Computed values

GaNiPtRh (110) surface (space group F-43m, no. 216), 4.2 Å film
functional: HSE06
remark: doubtful: it includes the strain energy of another functional's geometry
surface energy σ: 1.43 J/m^2

C14 Laves phase CaCd2 (10-10) surface, 10.3 Å film
functional: r2SCAN
surface energy σ: 0.74 J/m^2

GeSiO4 (space group P-421m), (001) surface, 16.7 Å film
functional: r2SCAN
surface energy σ: 2.78 J/m^2

ordered InAs0.4Sb0.6 (010) surface (space group Cm, no. 8), 4.5 Å film
functional: SevenNet-l3i5 (machine-learned potential)
surface energy σ: 0.29 J/m^2